| crystal | symmetry | case | functional | result |
|---|---|---|---|---|
| YAG (yttrium aluminum garnet) | Ia-3d | zirconium replacing aluminum, at the 16a Wyckoff position with 6 O nearest neighbours, average distance 1.92 Å | r²SCAN | distance between Zr and its nearest neighbor O in the +1 charge state 2.07 angstrom; off-centre displacement of the Zr atom at charge +1 0.00 angstrom; distance between Zr and its nearest neighbor O in the 0 charge state 2.09 angstrom; off-centre displacement of the Zr atom at charge 0 0.00 angstrom |
| bixbyite indium(III) oxide | - | zirconium replacing indium, substitutional on Wyckoff letter d (multiplicity 24), surrounded by 6 oxygen atoms averaging 2.19 Å away | DD-RSH-CAM | distance between Zr and its nearest neighbor O in the +1 charge state 2.06 angstrom; off-centre displacement of the Zr atom at charge +1 0.00 angstrom |